[PET-OMat-S (machine-learned potential)] intermetallic PtAlPb [Imma, orthorhombic]: energy of formation = -0.32 eV per atom
[SevenNet-0 (machine-learned potential)] low-cristobalite GaPO4, +1.6% strain along [010], no Poisson relaxation: energy relative to the unstrained cell = 0.468 meV/atom, uniaxial stress, positive in tension = 0.609 GPa
[DFT-PBEsol] Sr2FeTaO6 (strontium iron tantalum oxide) [P4/mmm, tetragonal], [100] axis strained uniaxially by +0.5%: net moment = 0.36 μB per atom
[DFT-PBEsol] InAu2N (indium gold nitride) [P4/mmm, tetragonal]: energy of formation = 0.73 eV per atom